With DFT-r2SCAN, we obtain for the Li₄AgAuSb₂ (112) surface (P-4m2, no. 115) an E_vac − EF of 3.5 eV.